TaCu3 (space group #221) / HSE06 (remark: without LO-TO splitting) / highest zone-center phonon frequency 147 cm-1
double perovskite strontium aluminum niobate / HSE06 / formation energy -3.10 eV/atom
SrNbSbO6 (space group #8), on the lattice of BaNbSbO6 / r²SCAN / static dielectric constant 12.8
L12 Ni3Ge (space group Pm-3m) / HSE06 / volume 11.0 Å³/atom
MgZnSe2 (space group R3m) / PET-OMat-S (machine-learned potential) / lowest optical phonon at the zone centre (negative if imaginary) 53.16 cm⁻¹ / mean lattice thermal conductivity at 300 K 11.36 W/(m K) / lattice thermal conductivity across the c axis at 300 K 11.71 W/(m K) / lattice thermal conductivity along the c axis at 300 K 10.65 W/(m K) / mean lattice thermal conductivity at 300 K with a single isotope of each element 11.98 W/(m K)
MgY2Cu (space group #65) / vdW-DF3-opt1 / density of states within about 0.4 eV of the Fermi level 0.952 states/eV per atom
MgCdTe2 (space group Pmc21) / GGA-PBEsol / volume 33.8 Å³/atom
NaAl2S3I (space group #8) / GGA-PBEsol / lowest optical phonon at the zone centre (negative if imaginary) 35.78 cm⁻¹ / mean electronic relative permittivity 4.071 / long-wavelength refractive index (mean over directions) 2.018